Calculated properties

HSE06 ΔSCF on r2SCAN geometries predicts that an In atom (with a share of the trapped electrons; neighbours O at 2.16, 2.25, 2.25 and 2.27 Å; nearest metal In at 2.86 Å; 1.89 Å from the defect) at an O vacancy holding one H (charge -1; as H on metal; the missing O was bonded to 3 In and 1 Ga; nearest metals In at 1.9 Å, Ga at 2.1 Å, In at 2.1 Å, In at 2.6 Å and In at 3.3 Å) in indium gallium oxide (amorphous, 2 In per 1 Ga) (remark: not checked against measurements; a learned potential made the glass; the structure isn't a minimum in HSE06; it may ionize in a larger cell; metals trap two of the electrons, and in HSE06 such forms are almost never as stable as charge +1; without the cell's charged background, about 0.2 eV higher per unit of positive charge) has an In 3d binding energy relative to the average for indium in the defect-free film of -0.45 eV.
HSE06-D3(BJ) on r2SCAN+rVV10 geometries predicts that one Ar atom on free-standing single-layer 1H-WSe₂ with an opposite-face Se divacancy of minimal separation (noncovalently adsorbed) has a computed Γ-point energy gap Eg in a supercell with 79 sheet atoms of 1.68 eV.